DFT results

According to r2SCAN+rVV10 shifted to the HSE06 gap, Cl3 F1 H2 K6 (space group C2/m, no. 12) has a long-wavelength refractive index of 1.54, a clamped-ion dielectric permittivity ε(∞) of 2.39, a refractive index at 589 nm of 1.57, a static electronic birefringence of 0.007, a Δn at 589 nm of 0.006 and an Abbe number Vd of 36.

According to r2SCAN, Au1 Sr3 Zn1 (space group Pmmn, no. 59) has a spectral width of the hyperbolic regime of 0.00 eV and a mean imaginary part of the interband dielectric function from 800 to 2500 nm of 32.

At the r2SCAN level, Nb1 Ru3 Ti2 (space group P4/mmm, no. 123) shows an elastic modulus c11 of 404 GPa, an elastic modulus c12 of 132 GPa, an elastic modulus c13 of 171 GPa, an elastic modulus c33 of 380 GPa, an elastic modulus c44 of 89.3 GPa and an elastic modulus c66 of 93.5 GPa.

According to HSE06, Nb1 Rb3 S4 (space group Pnma, no. 62) has a calculated min. direct gap of 3.42 eV and a calculated band gap with SOC of 3.42 eV.

At the r2SCAN level, Ir5 Sc4 Y1 (space group P4/mmm, no. 123) (remark: metallic, and in good metals electrons carry most of the heat) shows a B/G ratio of 2.49, a longitudinal wave speed cL of 4.70 km/s, a transverse speed of sound of 2.41 km/s, a Debye-averaged speed of sound of 2.70 km/s, a θ_Debye of 311 K and a minimal lattice thermal conductivity (k_min) of 0.79 W/mK.

According to r2SCAN+rVV10, Au3 Br4 Cs8 F1 (space group R-3m, no. 166) has a cell volume per atom of 43.6 Å3/atom.

At the r2SCAN level, Ba2 O6 Sc1 Sn1 (space group Fm-3m, no. 225) shows a volume-normalised absorption cross-section of a small spherical particle in water over 400–700 nm of 0.66 μm²/μm³ and a volume-normalised absorption cross-section of a small spherical particle in water over 700–1350 nm of 7.4 μm²/μm³.

At the r2SCAN level, Al3 Ni12 Zr1 (space group P4/mmm, no. 123) shows a volume magnetization μ0M of 0.15 T and a spin polarisation P(EF) of -71 %.

At the r2SCAN level, NaNp5S8 (space group I-4) shows a Np 6d PDOS per atom integrated over occupied states of 1.9, a Np 5f PDOS per atom integrated over occupied states of 4.2, a neptunium 5f band centre (filled states only, valence band top at zero) of -0.51 eV, a S 3p PDOS per atom integrated over occupied states of 4.6 and a sulfur 3p band centre (filled states only, valence band top at zero) of -3.30 eV.

At the r2SCAN level, Ag1 Al7 Sr2 (space group P-4m2, no. 115) shows a real relative permittivity (n² − k²) at 633 nm of 2.9 and an optical dielectric constant (imaginary part, 633 nm) of 29.

At the r2SCAN level, P2 Sc6 Si1 Te3 (space group C2/m, no. 12) shows a Sc 3d PDOS per atom integrated over occupied states of 1.8, an EF-referenced center of mass of the occupied Sc 3d partial DOS of -2.78 eV, a Si 3p PDOS per atom integrated over occupied states of 3.4, an EF-referenced center of mass of the occupied Si 3p partial DOS of -2.04 eV, a P 3p PDOS per atom integrated over occupied states of 4.1 and an EF-referenced center of mass of the occupied P 3p partial DOS of -3.44 eV.

According to r2SCAN+rVV10 shifted to the HSE06 gap, ReNCl4 (space group I4) has a calculated absorption threshold measured from the band-gap energy of 0.19 eV, a photon energy at which the direct absorption coefficient reaches 10 μm⁻¹ of 2.13 eV, a direct absorption coefficient at 589 nm of 3.6 per μm and a theoretical maximum power conversion efficiency of a 0.5 μm thick solar cell from direct absorption of 18.5 %.

At the r2SCAN level, Li4PdSbO6 (space group C2) shows an electron effective mass of 4.20 m_e.

At the r2SCAN level, Au5 Zn7 (space group C2/m, no. 12) shows a ⟨q_Bader⟩(Au) of -0.73 e and a ⟨q_Bader⟩(Zn) of 0.52 e.

At the r2SCAN level, F7 Hf1 K1 Pd1 (space group Pnna, no. 52) shows a Vzz(K) of 1.74 ×10²¹ V/m², an asymmetry parameter of the electric field gradient at K of 0.08, a modulus of the potassium nuclear quadrupole coupling e²Qq/h of 2.54 MHz, a highest nuclear quadrupole resonance frequency of potassium of 1.27 MHz, a Vzz(Hf) of 9.71 ×10²¹ V/m² and an asymmetry parameter of the electric field gradient at Hf of 0.96.

According to r2SCAN, Ag2 Ba6 N1 Pd1 (space group P2_1/c, no. 14) has a N 2p PDOS per atom integrated over occupied states of 4.8 and an EF-referenced center of mass of the occupied N 2p partial DOS of -1.73 eV.

According to r2SCAN + spin-orbit coupling, Al1 As2 Cs1 Zn1 (space group Cmme, no. 67) has a hole-band spin splitting of 0.00 meV, a VB spin-splitting coefficient α of 0.00 eV Å, a SOC-induced conduction-band spin splitting of 0.00 meV and a CB spin-splitting coefficient α of 0.00 eV Å.

According to r2SCAN shifted to the HSE06 gap + spin-orbit coupling, As2 Bi24 O41 (space group P222, no. 16) has a long-wavelength refractive index of 2.36, a clamped-ion dielectric permittivity ε(∞) of 5.55, a refractive index at 589 nm of 2.49, a static electronic birefringence of 0.053, a Δn at 589 nm of 0.084 and a photon energy at which the direct absorption coefficient reaches 1 μm⁻¹ of 2.79 eV.

At the r2SCAN + spin-orbit coupling level, C6 Co1 Cs2 K1 N6 (space group P2_1/c, no. 14) shows a r2SCAN-calculated gap including spin-orbit effects of 4.86 eV.

According to r2SCAN, Nb1 Pd1 Ti1 Zn1 (space group P4mm, no. 99) has an interband ε2 at 3 eV of 16 and an interband ε2 at 5 eV of 9.0.

According to r2SCAN+rVV10, C40H24F4N2O8Ru2 (space group P-1, no. 2) has a N 2p contribution to N(EF) in states per eV per N atom of 0.34, a H 1s contribution to N(EF) in states per eV per H atom of 0.00, a Ru 4d contribution to N(EF) in states per eV per Ru atom of 2.27, a C 2p contribution to N(EF) in states per eV per C atom of 0.027, an O 2p contribution to N(EF) in states per eV per O atom of 0.12 and a F 2p contribution to N(EF) in states per eV per F atom of 0.00.

At the r2SCAN level, Al1 Ga5 Zr4 (space group P4/m, no. 83) shows a ⟨q_Bader⟩(Zr) of 1.12 e, a ⟨q_Bader⟩(Ga) of -0.84 e and a ⟨q_Bader⟩(Al) of -0.26 e.

According to r2SCAN, Mn8 Sc3 Zr1 (space group P1, no. 1) has a Sc 3d PDOS per atom integrated over occupied states of 1.9, an EF-referenced center of mass of the occupied Sc 3d partial DOS of -1.45 eV, a Zr 4d PDOS per atom integrated over occupied states of 3.3, an EF-referenced center of mass of the occupied Zr 4d partial DOS of -1.64 eV, a Mn 3d PDOS per atom integrated over occupied states of 5.6 and an EF-referenced center of mass of the occupied Mn 3d partial DOS of -2.87 eV.

At the r2SCAN level, Ir2 Ni1 Sn4 (space group R-3m, no. 166) shows a mean Bader atomic volume of nickel of 14.0 Å3, a mean Bader atomic volume of iridium of 23.1 Å3 and a mean Bader atomic volume of tin of 19.4 Å3.